Simulation summary

Q: What does r2SCAN+rVV10 shifted to the HSE06 gap give for ordered Hg$_{0.5}$Zn$_{0.5}$Se in No. 160?
A: The static index of refraction (electronic only) is 2.89, the optical dielectric constant is 8.35, the 589 nm refractive index is 2.95, the Δn (long-wavelength limit) is 0.008, the Δn(589 nm) is 0.221 and the photon energy at which the direct absorption coefficient reaches 1 μm⁻¹ is 0.78 eV.